Simulation summary

HSE06 ΔSCF on r2SCAN+rVV10 geometries predicts that a C atom (bonded to 3 H and N; one of 10 alike) of gaseous pentakis(dimethylamido)niobium (Nb(NMe2)5) (isolated molecule) (remark: its lab check passed, but lacked some of these elements) has a core-level C 1s binding energy (from the vacuum level, calibrated to one measured line) of 290.59 eV and a core-level C 1s binding-energy shift (relative to C bonded to 4 H in gaseous CH4) of -0.25 eV.
PBEsol ΔSCF on r2SCAN+rVV10 geometries gives a C atom (in C12H33HfN4; bonded to 3 H and C; 1.1 Å above the adsorbate-free surface's top heavy atom) of reacted Hf(NEtMe)4 (turned into C12H33HfN4 (with H from the slab, on O)) on amorphous Al2O3 with a surface OH density of 7.2 nm⁻² (surface coverage 0.45 nm⁻²) (remark: its lab check passed, but had no case like this; one small patch, and a learned potential made the glass; the surface is metastable, as it has a lower form; other products may be lower) a core-level C 1s binding energy (from the vacuum level of the adsorbate-free surface, calibrated to one measured line) of 290.35 eV.